[PBE+D2] Al2CaGe2 (P-3m1, trigonal): density of states within about 0.2 eV of the Fermi energy = 0.116 states/eV per atom